Simulation summary

crystal, system, theory, remark, result
"Si-C scission of SiF3-C6H5 by HF2⁻ in water, modelling a low-k film before or after plasma exposure", "3 further explicit waters, etchant at 1 mol/L, associative path", ωB97M-V/SMD//B3LYP-D4, this method missed its lab check, "relative electronic energy of the pre-reactive complex (separated reactants set to zero) -28.9 kJ/mol; ΔE_el (separated reactants → INT1 adduct) -81.0 kJ/mol; SCF energy of TS2 relative to the separated reactants, Si-F bond making with H transfer -54.5 kJ/mol; electronic energy change on forming the second intermediate (an adduct) from the isolated reactants -77.6 kJ/mol; electronic energy of transition state 3, where the silicon–carbon bond breaks and hydrogen is transferred, relative to infinitely separated reactants 9.5 kJ/mol; relative electronic energy of the product complex (separated reactants set to zero) -179.8 kJ/mol"
the aqueous cleavage of the Si-N bond of SiCl(OH)2-NHSiH3 (a cluster model of nitride with leftover Cl) by HF with HCl, "3 further explicit waters, etchant at 1 mol/L, its parts already together, associative path", ωB97M-V/SMD//B3LYP-D4, this method missed its lab check, relative electronic energy of the pre-reactive complex (separated reactants set to zero) -49.2 kJ/mol; electronic energy of the first transition state (Si-F bond formation) relative to the separated reactants -36.1 kJ/mol; electronic energy ΔE of the addition intermediate referenced to the free reactants -113.3 kJ/mol; electronic energy of the second saddle point (Si-N breaking) relative to the separated-reactant asymptote -82.4 kJ/mol; relative electronic energy of the product complex (separated reactants set to zero) -138.1 kJ/mol
cleavage of the Si–O bond in Si(OH)3-OH by OH⁻ in aqueous solution, "no further explicit waters, etchant at 1 mol/L, associative path", ωB97M-V/SMD//B3LYP-D4, "this method missed its lab check; with so few waters the separated reactants lie too high, so the etchant seems too reactive", relative electronic energy of the pre-reactive complex (separated reactants set to zero) -85.9 kJ/mol; electronic energy of the first transition state (Si-O bond formation) relative to the separated reactants -38.3 kJ/mol; electronic energy ΔE of the addition intermediate referenced to the free reactants -85.0 kJ/mol; electronic energy of the second saddle point (Si-O breaking) relative to the separated-reactant asymptote -38.3 kJ/mol; relative electronic energy of the product complex (separated reactants set to zero) -86.1 kJ/mol
the aqueous cleavage of the Si-O bond of SiF3-OZr(OH)3 (a cluster model of a silicate of Zr) by HF2⁻, "3 further explicit waters, etchant at 1 mol/L, associative path", ωB97M-V/SMD//B3LYP-D4, "this method missed its lab check; includes the metal's uptake of water; the metal may hold too few waters; forms with a further bridge, which can be much lower, were left out", relative electronic energy of the pre-reactive complex (separated reactants set to zero) -123.4 kJ/mol; electronic energy of the first transition state (Si-F bond formation) relative to the separated reactants -113.0 kJ/mol; ΔE_el (separated reactants → INT1 adduct) -155.2 kJ/mol; electronic energy of the second transition state (hydrogen transfer) with respect to the isolated reactants -119.0 kJ/mol; electronic energy change on forming the second intermediate (an adduct) from the isolated reactants -135.2 kJ/mol; E_elec of the Si–F bond-forming transition state TS3 relative to the sum of the isolated reactant energies -118.1 kJ/mol
the aqueous cleavage of the Si-N bond of Si(NHSiH3)(NH2)2-NHSiH3 (a cluster model of silicon nitride) by H3PO4 with H3O⁺, "3 further explicit waters, etchant at 1 mol/L, its parts already together, associative path", ωB97M-V/SMD//B3LYP-D4, this method missed its lab check, relative electronic energy of the pre-reactive complex (separated reactants set to zero) -108.0 kJ/mol; electronic energy of the first transition state (Si-O bond formation) relative to the separated reactants -109.5 kJ/mol; ΔE_el (separated reactants → INT1 adduct) -174.2 kJ/mol; electronic energy of the second transition state (hydrogen transfer) with respect to the isolated reactants -137.6 kJ/mol; electronic energy change on forming the second intermediate (an adduct) from the isolated reactants -162.0 kJ/mol; electronic energy of the hydrogen-transfer transition state (TS3) referenced to the infinitely separated reactants -139.4 kJ/mol
aqueous cleavage of the Ge-Ge bond of GeH3-GeH3 (a cluster model of germanium) by F⁻ with NH4⁺, "3 further explicit waters, etchant at 1 mol/L, its parts already together, direct path with no adduct", ωB97M-V/SMD//B3LYP-D4, this method missed its lab check, "relative electronic energy of the pre-reactive complex (separated reactants set to zero) -24.4 kJ/mol; electronic energy of the first intermediate relative to the separated reactants (with the bond broken and a new group on the center) 82.0 kJ/mol; electronic energy change from the isolated reactants to the second intermediate (bond cleaved, center bearing a new group) 82.8 kJ/mol; electronic energy of the hydrogen-transfer transition state (TS3) referenced to the infinitely separated reactants 111.1 kJ/mol; relative electronic energy of the product complex (separated reactants set to zero) 11.5 kJ/mol"
the aqueous cleavage of the Si-O bond of SiF3-OSiH3 (a cluster model of SiO2) by NH2OH (by its O), "3 further explicit waters, etchant at 1 mol/L, associative path", ωB97M-V/SMD//B3LYP-D4, this method missed its lab check, relative electronic energy of the pre-reactive complex (separated reactants set to zero) -32.7 kJ/mol; electronic energy of the first transition state (Si-O bond formation) relative to the separated reactants -33.0 kJ/mol; ΔE_el (separated reactants → INT1 adduct) -39.2 kJ/mol; electronic energy of the second transition state (hydrogen transfer) with respect to the isolated reactants -26.0 kJ/mol; electronic energy change on forming the second intermediate (an adduct) from the isolated reactants -79.7 kJ/mol; E_elec of the Si–O bond-forming transition state TS3 relative to the sum of the isolated reactant energies -67.5 kJ/mol
HF2⁻ attack on a Ti(OH)F2-OTi(OH)3 cluster representing TiO2 with Ti–O bond rupture in aqueous medium, "3 further explicit waters, etchant at 1 mol/L, a path on which the metal first binds the new group", ωB97M-V/SMD//B3LYP-D4, "this method missed its lab check; includes the metal's uptake of water; the metal may hold too few waters; forms with a further bridge, which can be much lower, were left out", "relative electronic energy of the pre-reactive complex (separated reactants set to zero) -116.0 kJ/mol; electronic energy of TS1 (Ti–F bond formation and H transfer) relative to the separated reactants -85.6 kJ/mol; E_el(INT1, bond intact, new non-water group on the metal) − E_el(separated reactants) -147.8 kJ/mol; relative electronic energy of TS2 (Ti–F bond forming, separated reactants = 0) -113.4 kJ/mol; electronic energy, with respect to the isolated reactants, of the second intermediate with the bond unbroken and a new group other than H2O bound to the metal centre -173.1 kJ/mol; third transition-state electronic energy for 2 hydrogen transfers, referenced to infinitely separated reactants -106.6 kJ/mol"
"breaking of the Si-O bond in a cluster model of SiO2, Si(OH)2F-OSi(OH)3, on reaction with HF in the aqueous phase", "6 further explicit waters, etchant at 1 mol/L, associative path", ωB97M-V/SMD//B3LYP-D4, this method missed its lab check, relative electronic energy of the pre-reactive complex (separated reactants set to zero) -78.2 kJ/mol; electronic energy of the first transition state (Si-F bond formation) relative to the separated reactants -60.7 kJ/mol; ΔE_el (separated reactants → INT1 adduct) -88.5 kJ/mol; electronic energy of the second transition state (hydrogen transfer) with respect to the isolated reactants -49.5 kJ/mol; electronic energy change on forming the second intermediate (an adduct) from the isolated reactants -53.8 kJ/mol; third-step (Si–O bond scission) transition-state electronic energy relative to the reactants at infinite separation -53.4 kJ/mol
the aqueous cleavage of the Ge-Ge bond of Ge(OGeH3)3-GeH3 (a cluster model of germanium under its native oxide) by HF, "3 further explicit waters, etchant at 1 mol/L, associative path", ωB97M-V/SMD//B3LYP-D4, this method missed its lab check, "relative electronic energy of the pre-reactive complex (separated reactants set to zero) -38.9 kJ/mol; electronic energy of the first saddle point (Ge–F bond making with 2 H transfers) relative to the separated-reactant asymptote -8.9 kJ/mol; ΔE_el (separated reactants → INT1 adduct) -20.0 kJ/mol; electronic energy at the second saddle point (breaking Ge···Ge bond) with the separated reactants taken as zero 96.1 kJ/mol; electronic energy change from the isolated reactants to the second intermediate (bond cleaved, center bearing a new group) 83.0 kJ/mol; third transition-state electronic energy for 2 hydrogen transfers, referenced to infinitely separated reactants 90.9 kJ/mol"
combined attack of HF and H3O⁺ on a WO2(OH)-OWO2OH cluster representing WO3 with W–O bond rupture in aqueous medium, "3 further explicit waters, etchant at 1 mol/L, its parts already together, a path on which the metal first binds the new group", ωB97M-V/SMD//B3LYP-D4, "this method missed its lab check; includes the metal's uptake of water; the metal may hold too few waters; forms with a further bridge, which can be much lower, were left out", "relative electronic energy of the pre-reactive complex (separated reactants set to zero) -110.2 kJ/mol; electronic energy of TS1 (W–F bond formation and H transfer) relative to the separated reactants -79.9 kJ/mol; electronic energy of the uncleaved intermediate with a new non-water group attached to the metal, relative to the sum of the isolated reactant energies -154.6 kJ/mol"
rupture of the Si–N linkage of SiF3–NHSiF3 (a molecular model of silicon nitride) by HF and H3O⁺ acting together in water, "3 further explicit waters, etchant at 1 mol/L, its parts already together, associative path", ωB97M-V/SMD//B3LYP-D4, this method missed its lab check, relative electronic energy of the pre-reactive complex (separated reactants set to zero) -30.8 kJ/mol; electronic energy of TS1 (Si–F bond formation and H transfer) relative to the separated reactants -30.1 kJ/mol; ΔE_el (separated reactants → INT1 adduct) -76.6 kJ/mol; electronic energy of the second transition state (hydrogen transfer) with respect to the isolated reactants -44.7 kJ/mol; electronic energy change on forming the second intermediate (an adduct) from the isolated reactants -74.3 kJ/mol; third-step (Si–N bond scission) transition-state electronic energy relative to the reactants at infinite separation -62.9 kJ/mol
"breaking of the Ge-O bond in a cluster model of GeO2, Ge(OGeH3)(OH)2-OGeH3, on reaction with H3PO4 in the aqueous phase", "3 further explicit waters, etchant at 1 mol/L, associative path", ωB97M-V/SMD//B3LYP-D4, this method missed its lab check, relative electronic energy of the pre-reactive complex (separated reactants set to zero) -58.0 kJ/mol; electronic energy of TS1 (Ge–O bond formation and H transfer) relative to the separated reactants -37.7 kJ/mol; ΔE_el (separated reactants → INT1 adduct) -48.0 kJ/mol; electronic energy change on forming the second intermediate (an adduct) from the isolated reactants -65.1 kJ/mol; electronic energy of the second saddle point (Ge-O breaking) relative to the separated-reactant asymptote -48.3 kJ/mol; relative electronic energy of the product complex (separated reactants set to zero) -62.1 kJ/mol
"oxidation of the Si-Si bond of cluster-model silicon, SiH3-SiH3, by Cl2 in water", "3 further explicit waters, etchant at 1 mol/L, one-step oxidation", ωB97M-V/SMD//B3LYP-D4, this method missed its lab check, "relative electronic energy of the pre-reactive complex (separated reactants set to zero) -20.4 kJ/mol; electronic energy of the transition state relative to the separated reactants (Si-O forms, Si-Cl forms, Si-Si breaks, Cl-Cl breaks and 2 H transfers) 48.9 kJ/mol; relative electronic energy of the product complex (separated reactants set to zero) -420.1 kJ/mol"
"aqueous cleavage of the Si-O bond of Si(OH)-O at a corner of the cube Si8O12, whose other corners bear H (a cluster model of SiO2) by F⁻", "3 further explicit waters, etchant at 1 mol/L, associative path", ωB97M-V/SMD//B3LYP-D4, this method missed its lab check, relative electronic energy of the pre-reactive complex (separated reactants set to zero) -54.3 kJ/mol; electronic energy of the first transition state (Si-F bond formation) relative to the separated reactants -32.1 kJ/mol; electronic energy ΔE of the addition intermediate referenced to the free reactants -58.9 kJ/mol; electronic energy of the second saddle point (Si-O breaking) relative to the separated-reactant asymptote -15.4 kJ/mol
hydrolysis of the Si–C bond in SiF3-CH2Si(OH)3 (a cluster model of SiC or SiCO) by water in aqueous solution, "3 further explicit waters, in pure water, associative path", ωB97M-V/SMD//B3LYP-D4, this method missed its lab check, "relative electronic energy of the pre-reactive complex (separated reactants set to zero) -40.4 kJ/mol; electronic energy ΔE of the addition intermediate referenced to the free reactants -41.6 kJ/mol; electronic energy change from the separated reactants to the second transition state, in which the Si–C bond is cleaved and 2 H transfers take place 107.0 kJ/mol; relative electronic energy of the product complex (separated reactants set to zero) -130.0 kJ/mol"